Computed values

[PBEsol] monoclinic Lu2AlSn3O6 (C2/m, no. 12): N(E) within ~0.4 eV of EF = 0.126 states/eV per atom, shear modulus (VRH average) = 52.07 GPa, Young's modulus (Voigt–Reuss–Hill average) = 137.0 GPa, polycrystalline Poisson's ratio ν (Hill average) = 0.316, longitudinal sound speed in the polycrystalline material = 5.016 km/s, transverse sound velocity vt of the polycrystalline aggregate = 2.602 km/s
[HSE12s] Y3PSe2 (C2/m): N(E) within ~0.4 eV of EF = 0.359 states/eV per atom
[optB88-vdW] tetragonal TiCo3Al2 (P4/mmm, no. 123): N(E) within ~0.4 eV of EF = 0.661 states/eV per atom, spin polarization near EF = 16.77 %, maximum local spin moment = 0.428 μ_B
[optB88-vdW] tetragonal MnRuNiGa (I-4m2, no. 119): N(E) within ~0.4 eV of EF = 0.710 states/eV per atom, spin polarization near EF = 52.16 %, maximum local spin moment = 3.141 μ_B
[r²SCAN+D3(BJ)-ATM] WZr4TiN6 (P4mm), on the lattice of HfZr4TiN6: N(E) within ~0.4 eV of EF = 0.434 states/eV per atom
[PBEsol] cubic ScAlRu2 (Fm-3m, no. 225): N(E) within ~0.4 eV of EF = 0.935 states/eV per atom, shear modulus (VRH average) = 77.15 GPa, Young's modulus (Voigt–Reuss–Hill average) = 203.0 GPa, highest phonon frequency at q = 0 for the cell used in the calculation = 308.6 1/cm, mixing enthalpy with respect to Pm-3m ScRu and Pm-3m AlRu = 27.08 meV atom⁻¹, polycrystalline Poisson's ratio ν (Hill average) = 0.315
[optB86b-vdW] Ba2Ca4Sr3Mg3 (C2/m): N(E) within ~0.4 eV of EF = 1.149 states/eV per atom
[SCAN] monoclinic Zn2CdGe3As6 (C2, no. 5): N(E) within ~0.4 eV of EF = 0.106 states/eV per atom